polar orthorhombic (Pca21) Hf0.5Zr0.5O2 with Ge on 6.25% of the cation sites (Hf15Zr15Ge2O64 SQS supercell, one configuration, matched to the polar phase's (111) plane at -1% biaxial strain, own lowest-energy orientation) was studied in r2SCAN+rVV10, where its effective coordination of O atoms equals 3.2 and its average first-shell bond length of O equals 2.104 angstrom.

Within PBE0-D3(BJ)/SMD//B3LYP-D4 with 12 explicit outer waters, the aqueous half-reaction [Mn(NH3)4(H2O)2]³⁺ + e⁻ ⇌ [Mn(NH3)4(H2O)2]²⁺ (remark: the method's mean absolute error on like measurements is 0.19 V) is found to have an E° vs SHE of 0.92 V.

Within ωB97M(2)//PBE0-D3(BJ), the gas-phase reaction ZnH(OiPr) → Zn + iPrOH (remark: not checked against measurements) is found to have an enthalpy of reaction at 298 K of 32.6 kJ/mol.

Off-center substitutional O at the Ni site in orthorhombic Al3 Ni5 in Cmmm, orthorhombic (Ni site at Wyckoff position 4e, cell with a < b) was studied in r²SCAN, where its Ω_rel (supercell size: 192 sites) equals 3.0 Å³, its distance from the point-defect atom to the closest aluminum atom equals 1.86 angstrom, its off-center displacement of the O defect atom equals 1.33 angstrom and its Bader charge of the O defect atom equals -1.67 e.

An O atom (bonded to 4 In; 3.00 Å from the defect) at interstitial H (charge +1; as a hydroxyl; nearest metals In at 2.6 Å, In at 2.7 Å, In at 2.7 Å, Ga at 2.9 Å and In at 3.0 Å) in amorphous multicomponent oxide with In, Ga and Zn cations in a mole ratio of 10:1:1 was studied in HSE06 on r2SCAN geometries (remark: such values missed their lab check; a learned potential made the glass; the sign means little, as η is near 1), where its electric quadrupole coupling constant C_Q of the O-17 nucleus equals 2.93 MHz.

The reaction La* + 3 F* + CH3CN(g) → La vacancy + LaF3(CH3CN)(g) at a top La atom (originally bonded to 9 F) on LaF3(0001) (1.33 nm² surface cell) was studied in ωB97M-V//r2SCAN+rVV10 (remark: not checked against measurements), where its overall reaction energy per atom removed equals 5.58 eV.

Within r2SCAN+rVV10, C2H6 adsorbed on bare TiSi2(001), Strukturbericht type C54 (coverage 0.64 × 10¹⁴ cm⁻², molecular state) (remark: not checked against measurements; the thin slab distorts; the surface is metastable, as it has a lower form) is found to have an electronic adsorption energy ΔE_ads, exothermic negative of -0.43 eV.

the reaction Al(CH3)2Cl* + IrF6* → Al(CH3)2ClF* + IrF5* on the Al/Ir-terminated IrAl(110) surface was studied in harmonic transition-state theory on optB88-vdW//rev-vdW-DF2 (remark: the same calculation in rev-vdW-DF2 missed its lab check on barriers; further bonds break past the saddle), where its common logarithm of the rate constant of the back reaction in s⁻¹ per site, at 300 °C and unit coverages equals -10.6.